At the r2SCAN+rVV10 with HSE06 band edges level, Mg(0001) in contact with diamond-type C(110) shows an electron barrier of 4.09 eV.
According to r2SCAN with HSE06 band edges, a ScCu2Ga contact on SiGe(110) (remark: this method failed its lab check) has an electron barrier of 0.51 eV and a hole barrier of 0.53 eV.
At the r2SCAN+rVV10 with HSE06 band edges level, Pt(111) in contact with BP(110) shows an electron barrier of 1.48 eV.
At the r2SCAN+rVV10 with HSE06 band edges level, FeP2(101) with a SrRuO3(010) overlayer (remark: this method failed a lab check: a barrier's change between two metals on one substrate) shows an electron barrier of 0.53 eV and a hole barrier of 1.08 eV.
According to r2SCAN+rVV10 with HSE06 band edges, LaCuOSe(100) with a LaPb3(110) overlayer (remark: this method failed a lab check: a barrier's change between two metals on one substrate) has an electron barrier of 1.09 eV and a hole barrier of 1.53 eV.
At the r2SCAN+rVV10 with HSE06 band edges level, monolayer PdSe2 on NbSe2 (remark: this method failed a lab check: a barrier's change between two contacts, against spectra) shows an electron barrier of 1.679 eV and a hole barrier of 0.566 eV.
According to r2SCAN with HSE06 band edges, a LaH2 contact on InAlP2(001) (remark: this method failed its lab check) has an electron barrier of 0.72 eV and a hole barrier of 1.51 eV.
According to r2SCAN with HSE06 band edges, Nb5Si3 on Si(001), with segregated In (remark: this method failed its lab check) has an electron barrier of 0.52 eV and a hole barrier of 0.59 eV.
According to r2SCAN+rVV10 with HSE06 band edges, P63/mmc Pt2B(0001) on P-62m SrAs(10-10) (remark: this method failed a lab check: a barrier's change between two metals on one substrate) has an electron barrier of 0.04 eV and a hole barrier of 0.53 eV.
At the r2SCAN with HSE06 band edges level, a ZrW2 contact on 3C-SiC(110) (remark: this method failed its lab check) shows an electron barrier of 0.73 eV and a hole barrier of 1.49 eV.
According to r2SCAN+rVV10 with HSE06 band edges, Bi(0001) in contact with rutile-type GeO2(100) has an electron barrier of -0.27 eV.
According to r2SCAN+rVV10 with HSE06 band edges, Cu(001) in contact with YTaO4(−111) has an electron barrier of 1.57 eV.
According to r2SCAN with HSE06 band edges, TiSi2 on 6H-SiC(000-1) (remark: this method failed its lab check) has an electron barrier of 1.37 eV and a hole barrier of 1.54 eV.
According to r2SCAN with HSE06 band edges, a Ca5Si3 contact on Si(100), with Pt segregation (remark: this method failed its lab check) has an electron barrier of 0.79 eV and a hole barrier of 0.33 eV.
According to r2SCAN with HSE06 band edges, CrB2 on 3C-SiC(001) (remark: this method failed its lab check) has an electron barrier of 1.17 eV and a hole barrier of 1.05 eV.
At the r2SCAN+rVV10 with HSE06 band edges level, BaSi2O5(100) with a TaN(10-10) (P-62m) overlayer (remark: this method failed a lab check: a barrier's change between two metals on one substrate) shows an electron barrier of 0.57 eV and a hole barrier of 6.11 eV.
According to r2SCAN with HSE06 band edges, a HfSi2 contact on InAs(100) (remark: this method failed a lab check: a barrier's change between two contacts on one III–V crystal; this method failed a lab check: a barrier's change between two nitrides or other such compounds on Si or Ge) has an electron barrier of -0.39 eV and a hole barrier of 0.64 eV.
Measurements on Zn on Si find a Schottky barrier for electrons of 0.75 eV ((111) face, n-type, polycrystalline contact, C-V) and a Schottky barrier for holes of 0.5 eV (p-type). According to r2SCAN with HSE06 band edges, a Zn contact on Si(100) has an electron barrier of 0.55 eV and a hole barrier of 0.56 eV.
At the r2SCAN with HSE06 band edges level, a V contact on BAs(001) (remark: this method failed a lab check: a barrier's change between two contacts on one III–V crystal; this method failed a lab check: a barrier's change between two nitrides or other such compounds on Si or Ge) shows an electron barrier of 0.85 eV and a hole barrier of 0.91 eV.
According to r2SCAN+rVV10 with HSE06 band edges, Cmcm CaTi2O4(001) on P-4m2 Si3Ge(210) [diamond structure (310)] (remark: this method failed a lab check: a barrier's change between two metals on one substrate) has an electron barrier of 0.71 eV and a hole barrier of 0.12 eV.
At the r2SCAN with HSE06 band edges level, a HfSi contact on Si(100), with In segregation (remark: this method failed its lab check) shows an electron barrier of 0.50 eV and a hole barrier of 0.61 eV.
At the r2SCAN with HSE06 band edges level, VB on AlGaN2(10-10) (remark: this method failed its lab check) shows an electron barrier of 1.69 eV and a hole barrier of 2.50 eV.
At the r2SCAN with HSE06 band edges level, a LuSi contact on Si(111), with Y segregation (remark: this method failed its lab check) shows an electron barrier of 0.41 eV and a hole barrier of 0.71 eV.
According to r2SCAN with HSE06 band edges, a LaH2 contact on 6H-SiC(000-1) (remark: this method failed its lab check) has an electron barrier of 2.18 eV and a hole barrier of 0.73 eV.
According to r2SCAN with HSE06 band edges, a ScZn contact on InGaP2(001) (remark: this method failed its lab check) has an electron barrier of 0.70 eV and a hole barrier of 1.04 eV.
At the r2SCAN+rVV10 with HSE06 band edges level, Fe2O3(0001) with a ScB2(10-11) overlayer (remark: this method failed a lab check: a barrier's change between two metals on one substrate) shows an electron barrier of 0.93 eV and a hole barrier of 2.51 eV.
According to r2SCAN with hybrid band edges, a film of a-Ge0.9Ti0.1O2 on ML WS2 (remark: a learned potential made the glass; this method failed its lab check) has an electron barrier of 0.272 eV and a hole barrier of 4.384 eV.
According to r2SCAN with hybrid band edges, amorphous AlYO3 on monolayer MoS2 (remark: a learned potential made the glass; this method failed its lab check) has an electron barrier of 3.082 eV and a hole barrier of 1.247 eV.
According to r2SCAN with HSE06 band edges, an ErAu2 contact on GaN(0001) (remark: this method failed its lab check; 4f levels left out) has an electron barrier of -0.30 eV and a hole barrier of 3.46 eV.
At the r2SCAN with HSE06 band edges level, a NiP3 contact on InAlAs2(001) (remark: this method failed its lab check) shows an electron barrier of 0.53 eV and a hole barrier of 0.83 eV.
According to r2SCAN+rVV10 with HSE06 band edges, BAsO4(100) with a LaZn5(11-21) overlayer (remark: this method failed a lab check: a barrier's change between two metals on one substrate) has an electron barrier of 0.62 eV and a hole barrier of 6.12 eV.
According to r2SCAN with hybrid band edges, a film of a-SiO1.45N0.36 on 4H-SiC (remark: a learned potential made the glass; this method failed a lab check: barrier for electrons) has an electron barrier of 2.499 eV.